Computed values

monoclinic zirconia (P21/c), complex of a native O interstitial and H in an interstitial position (O_i–H_i), charge -1, atom: Zr with 8 O at 2.07 to 2.34 Å, 2.2 Å from the defect
functional: DFT (r2SCAN)
QTAIM atomic charge of Zr in the ground state: 2.66 e
defect-induced change in the Bader charge on zirconium: 0.00 e

ordered Hf0.5Zr0.5O2 (Pc), complex of H in an interstitial position and a Ga substitutional on Hf (H_i–Ga_Hf), 0 charge state, polar o-phase, Hf and Zr ordered on alternate (001) planes
functional: DFT (r2SCAN)
Bader atomic charge at a single Zr site (distance to defect centre: 3.3 Å): 2.68 e
Bader atomic charge at a single Hf site (distance to defect centre: 3.4 Å): 2.67 e
Bader atomic charge at a single Zr site (distance to defect centre: 3.4 Å): 2.65 e
Bader atomic charge at a single O site (distance to defect centre: 3.6 Å): -1.33 e
Bader atomic charge at a single O site (distance to defect centre: 3.8 Å): -1.35 e
Bader atomic charge at a single Zr site (distance to defect centre: 4.2 Å): 2.68 e